Computed values

Compound & Space group & Functional & Bulk modulus B$_0$ [GPa] \\
\hline
Ag$_3$Cu$_3$Sn$_2$ intermetallic & Pmm2 & MACE-MPA-0 (machine-learned potential) & 79 \\
magnesium lanthanum tantalum oxide (Mg$_2$LaTaO$_6$) & R-3 & MACE-MPA-0+D3(BJ) (machine-learned potential) & 151 \\